Computed values

hexagonal CuNaSe (space group P-6m2, hexagonal) | SevenNet-l3i5 (machine-learned potential) | shear modulus (Hill average): 14.29 GPa | Young's modulus (Hill average): 38.37 GPa | elastic constant C11: 124.3 GPa | elastic constant C12: 72.95 GPa | elastic constant C13: 10.82 GPa | elastic constant C33: 33.30 GPa
MgAl2O4 spinel (space group Fd-3m), +1.2% uniaxial strain along [111] | r²SCAN+D3(BJ) | calculated band gap: 6.17 eV
tetragonal AlGa₂InP₄ (space group I-42m, tetragonal) | HSE06 | calculated smallest direct gap: 2.336 eV
orthorhombic GeO₄Si (space group P222₁, orthorhombic), fixed SnSiO₄ cell | DD-PBE0 | calculated band gap: 8.62 eV
hexagonal PV (space group P-6m2, hexagonal) | v2-sregTM | density of states within about 0.2 eV of the Fermi level: 0.318 states/eV per atom | mean Fermi velocity: 2.747 10⁵ m/s
AlSiCN (space group P3m1), +1.5% biaxial strain in the (11-20) plane | PBEsol+D3(BJ) | volume: 10.6 Å³ per atom
WS3 (space group Imma) | PBEsol | density of states within about 0.4 eV of the Fermi level: 0.521 states/eV per atom | highest zone-centre vibration of the computed cell: 494.6 cm⁻¹
cubic GeN₈Si₅ (space group F-43m, cubic), -0.8% axial strain in the [111] direction | r2SCAN | lattice constant a: 7.791 Å | density: 4.567 g/cm³ | mean distance to the nearest neighbour: 1.826 Å | shortest distance from Ge to its first shell of neighbours: 1.833 Å | longest distance from Ge to its first shell of neighbours: 1.843 Å | mean transverse strain: 0.082 %
Tl2ThSnS4 (space group P2/m) | vdW-DF-cx (remark: doubtful: it includes the strain energy of another functional's geometry) | formation energy: -1.08 eV per atom
trigonal HfO₈P₂Sr (space group P-3, trigonal) | vdW-DF3-opt1 (remark: doubtful: this method may have relaxed the cell to another structure than the given one) | electron effective mass: 1.09 electron masses
tetragonal P₂ScZr (space group P4/mmm, tetragonal) | r2SCAN | lattice constant a: 3.748 Å | lattice constant c: 5.293 Å | density: 4.425 g/cm³ | mean distance to the nearest neighbour: 2.647 Å
trigonal Hf₂N (space group P-3m1, trigonal) | TM | density of states within about 0.2 eV of the Fermi level: 0.775 states/eV per atom | mean Fermi velocity: 3.122 10⁵ m/s
RbAgF5 (space group C2/m) | r2SCAN (remark: doubtful: two programs disagree under PBEsol) | lattice constant a: 9.278 Å | lattice constant c: 6.257 Å | mean distance from the Rb site to its 14 nearest neighbours: 3.115 Å
FeCo3Mn4 (space group Im-3m) | r2SCAN (remark: doubtful) | formation energy: -0.06 eV per atom
rhombohedral HfMgP₂ (space group R-3m, rhombohedral) | HISS | calculated band gap: 0.00 eV
tetragonal LaNRu₂Si₂ (space group I4/mmm, tetragonal) | PET-OMat-S (machine-learned potential) (remark: without LO-TO splitting) | highest zone-center phonon: 959 cm⁻¹